Calculated properties

Calculations on Cd on Al's site in Al7BN8 (Cm) (an ordered alloy, on the 4b site with 4 N neighbours at a mean 1.90 Å, with the pure elements as reservoirs) with hybrid DFT (HSE06) (remark: not checked against measurements) yield a formation energy ΔE$_{f}$ with the Fermi level at the center of the bandgap of 4.79 eV, a stable charge state q at midgap E$_{F}$ of -1 e and a charge-state -1 formation energy (E$_{F}$ at the VB maximum) of 7.31 eV.
With hybrid DFT (HSE06), we obtain for C$_{\mathrm{As}}$ in ordered AlSb$_{0.125}$As$_{0.875}$ (F$\bar{4}$3m) (ordered alloy, 24g site with 4-fold Al coordination, mean distance 2.47 Å, atoms exchanged with the pure elemental phases) (remark: not checked against measurements) a formation energy ΔE$_{f}$ with the Fermi level at the center of the bandgap of 2.22 eV, a stable charge state q at midgap E$_{F}$ of -1 e and a charge-state -1 formation energy (E$_{F}$ at the VB maximum) of 3.05 eV.
Calculations on Pd$_{\mathrm{i}}$ in ordered In$_{0.5}$Al$_{0.5}$P (P$\bar{4}$m2) (using elemental reference phases for the atomic chemical potentials) with hybrid DFT (HSE06) (remark: a lower state may be missing; a hybrid suits this metal reservoir poorly; not checked against measurements) yield a formation energy ΔE$_{f}$ with the Fermi level at the center of the bandgap of 0.33 eV, a stable charge state q at midgap E$_{F}$ of 0.00 e, a charge-state +1 formation energy (E$_{F}$ at the VB maximum) of 0.22 eV and a charge-state 0 formation energy (E$_{F}$ at the VB maximum) of 0.33 eV.
With hybrid DFT (HSE06), we obtain for Nb on Mg's site in MgZn3Se4 (P-43m) (an ordered alloy, with the pure elements as reservoirs) (remark: a hybrid suits this metal reservoir poorly; not checked against measurements) a formation energy ΔE$_{f}$ with the Fermi level at the center of the bandgap of 2.33 eV, a stable charge state q at midgap E$_{F}$ of 1 e, a charge-state +3 formation energy (E$_{F}$ at the VB maximum) of 0.22 eV, a charge-state +2 formation energy (E$_{F}$ at the VB maximum) of 0.38 eV, a charge-state +1 formation energy (E$_{F}$ at the VB maximum) of 1.01 eV and a charge-state 0 formation energy (E$_{F}$ at the VB maximum) of 3.43 eV.
Calculations on P$_{\mathrm{O}}$ in MgAl$_{2}$O$_{4}$ spinel (using elemental reference phases for the atomic chemical potentials) with hybrid DFT (HSE06) (remark: not checked against measurements) yield a formation energy ΔE$_{f}$ with the Fermi level at the center of the bandgap of 9.44 eV, a stable charge state q at midgap E$_{F}$ of 0.00 e, a charge-state +3 formation energy (E$_{F}$ at the VB maximum) of 0.75 eV, a charge-state +1 formation energy (E$_{F}$ at the VB maximum) of 6.20 eV, a charge-state 0 formation energy (E$_{F}$ at the VB maximum) of 9.44 eV and a charge-state -1 formation energy (E$_{F}$ at the VB maximum) of 13.39 eV.
With r2SCAN+rVV10 with HSE06 band edges, we obtain for Er$_{\mathrm{Sb}}$ in orthorhombic Sb$_{2}$S$_{3}$ (at the 4c position, 5 × S at ⟨d⟩ = 2.70 Å, Δμ = 0 for every species exchanged, relative to its elemental phase) (remark: a lower state may be missing; the guest's 4f shell is frozen; not checked against measurements) a formation energy ΔE$_{f}$ with the Fermi level at the center of the bandgap of -4.79 eV and a stable charge state q at midgap E$_{F}$ of 0.00 e.
With hybrid DFT (HSE06), we obtain for Ba on Ga's site in zinc-blende GaSb (F-43m) (with the pure elements as reservoirs) (remark: an unsure finite-size correction; not converged with the cell's size; not checked against measurements) a formation energy ΔE$_{f}$ with the Fermi level at the center of the bandgap of 1.16 eV, a stable charge state q at midgap E$_{F}$ of -1 e, a charge-state +1 formation energy (E$_{F}$ at the VB maximum) of 1.14 eV, a charge-state 0 formation energy (E$_{F}$ at the VB maximum) of 1.31 eV and a charge-state -1 formation energy (E$_{F}$ at the VB maximum) of 1.59 eV.
Calculations on Er$_{\mathrm{Sb}}$ in BiSbTe$_{3}$ (P2/m) (ordered alloy, chemical potentials referenced to the elemental phases) with hybrid DFT (HSE06) (remark: an unsure finite-size correction; the guest's 4f shell is frozen; not checked against measurements) yield a formation energy ΔE$_{f}$ with the Fermi level at the center of the bandgap of -3.61 eV, a stable charge state q at midgap E$_{F}$ of 0.00 e and a charge-state 0 formation energy (E$_{F}$ at the VB maximum) of -3.61 eV.
With hybrid DFT (HSE06), we obtain for I$_{\mathrm{Sb}}$ in zinc-blende InSb (using elemental reference phases for the atomic chemical potentials) (remark: an unsure finite-size correction; not checked against measurements) a formation energy ΔE$_{f}$ with the Fermi level at the center of the bandgap of 0.17 eV, a stable charge state q at midgap E$_{F}$ of 2 e and a charge-state +2 formation energy (E$_{F}$ at the VB maximum) of -0.19 eV.
With rev-vdW-DF2 with HSE06 band edges, we obtain for Pd$_{\mathrm{Ge}}$ in rutile GeO$_{2}$ (P4$_{2}$/mnm) (using elemental reference phases for the atomic chemical potentials) (remark: not checked against measurements) a formation energy ΔE$_{f}$ with the Fermi level at the center of the bandgap of 4.19 eV and a stable charge state q at midgap E$_{F}$ of 0.00 e.
With r2SCAN+rVV10 with HSE06 band edges, we obtain for Pt$_{\mathrm{In}}$ in ordered In$_{0.75}$Al$_{0.25}$As (P$\bar{4}$3m) (ordered alloy, chemical potentials referenced to the elemental phases) (remark: not checked against measurements) a formation energy ΔE$_{f}$ with the Fermi level at the center of the bandgap of 1.87 eV and a stable charge state q at midgap E$_{F}$ of 0.00 e.
With rev-vdW-DF2 with HSE06 band edges, we obtain for Cr$_{\mathrm{i}}$ in B1 PbS (using elemental reference phases for the atomic chemical potentials) (remark: a lower state may be missing; not checked against measurements) a formation energy ΔE$_{f}$ with the Fermi level at the center of the bandgap of 1.55 eV and a stable charge state q at midgap E$_{F}$ of 1 e.